{"formula": "cubic Rb₂NaErF₆", "sg": "Fm3̄m, No. 225", "xc": "r²SCAN", "bulk over shear modulus": 1.76, "longitudinal sound speed [km/s]": 3.99, "transverse sound speed [km/s]": 2.27, "mean sound speed [km/s]": 2.52, "Debye temperature [K]": 292, "minimum lattice thermal conductivity [W/(m K)]": 0.72}
{"formula": "MgAg4Al2", "sg": "R-3m", "xc": "r²SCAN", "remark": "metallic, and in good metals electrons carry most of the heat", "bulk over shear modulus": 2.86, "longitudinal sound speed [km/s]": 4.03, "transverse sound speed [km/s]": 1.97, "mean sound speed [km/s]": 2.21, "Debye temperature [K]": 253, "minimum lattice thermal conductivity [W/(m K)]": 0.65}
{"formula": "Ca5Ga2As6", "sg": "Pbam", "xc": "r²SCAN", "bulk over shear modulus": 1.45, "longitudinal sound speed [km/s]": 4.97, "transverse sound speed [km/s]": 2.98, "mean sound speed [km/s]": 3.29, "Debye temperature [K]": 341, "minimum lattice thermal conductivity [W/(m K)]": 0.73}
{"formula": "inverse spinel Mg₂SnO₄", "sg": "Imma, No. 74", "xc": "r²SCAN", "bulk over shear modulus": 1.96, "longitudinal sound speed [km/s]": 7.20, "transverse sound speed [km/s]": 3.97, "mean sound speed [km/s]": 4.42, "Debye temperature [K]": 583, "minimum lattice thermal conductivity [W/(m K)]": 1.6, "experimental value": "Mg2SnO4 (spinel, Fd-3m): longitudinal speed of sound = 6.83 km/s (polycrystal), transverse speed of sound = 3.91 km/s (polycrystal)"}
{"formula": "monoclinic Si₃PH₉", "sg": "P2₁/c, No. 14", "xc": "r2SCAN+rVV10", "bulk over shear modulus": 1.56, "longitudinal sound speed [km/s]": 3.27, "transverse sound speed [km/s]": 1.92, "mean sound speed [km/s]": 2.13, "Debye temperature [K]": 266, "minimum lattice thermal conductivity [W/(m K)]": 0.70}
{"formula": "Zr3Ru4Ga", "sg": "R-3m", "xc": "r²SCAN", "remark": "metallic, and in good metals electrons carry most of the heat", "bulk over shear modulus": 2.30, "longitudinal sound speed [km/s]": 5.76, "transverse sound speed [km/s]": 3.02, "mean sound speed [km/s]": 3.38, "Debye temperature [K]": 396, "minimum lattice thermal conductivity [W/(m K)]": 1.0}
{"formula": "monoclinic NaCaGeO₃(OH)", "sg": "P2₁, No. 4", "xc": "r²SCAN", "bulk over shear modulus": 1.99, "longitudinal sound speed [km/s]": 6.38, "transverse sound speed [km/s]": 3.50, "mean sound speed [km/s]": 3.90, "Debye temperature [K]": 502, "minimum lattice thermal conductivity [W/(m K)]": 1.4}
{"formula": "monoclinic SrGeO₃", "sg": "C2/c, No. 15", "xc": "r²SCAN", "bulk over shear modulus": 2.32, "longitudinal sound speed [km/s]": 5.38, "transverse sound speed [km/s]": 2.81, "mean sound speed [km/s]": 3.15, "Debye temperature [K]": 379, "minimum lattice thermal conductivity [W/(m K)]": 1.0}
{"formula": "Ca2MgRh3", "sg": "P63/mmc", "xc": "r²SCAN", "remark": "metallic, and in good metals electrons carry most of the heat", "bulk over shear modulus": 3.27, "longitudinal sound speed [km/s]": 4.73, "transverse sound speed [km/s]": 2.20, "mean sound speed [km/s]": 2.48, "Debye temperature [K]": 279, "minimum lattice thermal conductivity [W/(m K)]": 0.73}
{"formula": "YIrGa4", "sg": "Cmcm", "xc": "r²SCAN", "remark": "metallic, and in good metals electrons carry most of the heat", "bulk over shear modulus": 2.27, "longitudinal sound speed [km/s]": 4.37, "transverse sound speed [km/s]": 2.30, "mean sound speed [km/s]": 2.57, "Debye temperature [K]": 293, "minimum lattice thermal conductivity [W/(m K)]": 0.73}
{"formula": "orthorhombic ordered CaMg₂.₅Zn₂.₅", "sg": "Pmmm, No. 47", "xc": "r²SCAN", "remark": "metallic, and in good metals electrons carry most of the heat", "bulk over shear modulus": 1.28, "longitudinal sound speed [km/s]": 5.17, "transverse sound speed [km/s]": 3.19, "mean sound speed [km/s]": 3.52, "Debye temperature [K]": 380, "minimum lattice thermal conductivity [W/(m K)]": 0.85}
{"formula": "triclinic Cs₄PdP₂S₈", "sg": "P1̄, No. 2", "xc": "r2SCAN+rVV10", "bulk over shear modulus": 1.88, "longitudinal sound speed [km/s]": 2.79, "transverse sound speed [km/s]": 1.56, "mean sound speed [km/s]": 1.73, "Debye temperature [K]": 166, "minimum lattice thermal conductivity [W/(m K)]": 0.34}
{"formula": "hexagonal SrScSi₄N₇", "sg": "P6₃mc, No. 186", "xc": "r²SCAN", "bulk over shear modulus": 1.49, "longitudinal sound speed [km/s]": 9.73, "transverse sound speed [km/s]": 5.79, "mean sound speed [km/s]": 6.41, "Debye temperature [K]": 855, "minimum lattice thermal conductivity [W/(m K)]": 2.4}
{"formula": "tetragonal Cu₄Ag₃", "sg": "I4/mmm, No. 139", "xc": "r²SCAN", "remark": "metallic, and in good metals electrons carry most of the heat", "bulk over shear modulus": 3.84, "longitudinal sound speed [km/s]": 4.19, "transverse sound speed [km/s]": 1.84, "mean sound speed [km/s]": 2.08, "Debye temperature [K]": 257, "minimum lattice thermal conductivity [W/(m K)]": 0.75}
{"formula": "FePd12In3", "sg": "P4/mmm", "xc": "r²SCAN", "remark": "metallic, and in good metals electrons carry most of the heat", "bulk over shear modulus": 3.65, "longitudinal sound speed [km/s]": 4.49, "transverse sound speed [km/s]": 2.01, "mean sound speed [km/s]": 2.27, "Debye temperature [K]": 271, "minimum lattice thermal conductivity [W/(m K)]": 0.76}
{"formula": "tetragonal PrNi₂Ge₂", "sg": "I4/mmm, No. 139", "xc": "r²SCAN", "remark": "metallic, and in good metals electrons carry most of the heat", "bulk over shear modulus": 2.25, "longitudinal sound speed [km/s]": 4.91, "transverse sound speed [km/s]": 2.60, "mean sound speed [km/s]": 2.90, "Debye temperature [K]": 337, "minimum lattice thermal conductivity [W/(m K)]": 0.85}